{"formula": "6R-CaGe2", "sg": "No. 166", "xc": "PET-OMat-S (machine-learned potential)", "elastic constant C44 [GPa]": 37.32, "Poisson's ratio (Hill average)": 0.210, "longitudinal speed of sound in a polycrystal [km/s]": 4.730, "transverse speed of sound in a polycrystal [km/s]": 2.866, "elastic Debye temperature [K]": 326.7}
{"formula": "W4PBr", "sg": "P4mm", "xc": "GGA-PBE", "remark": "doubtful: it includes the strain energy of another functional's geometry", "formation energy [eV per atom]": 0.15}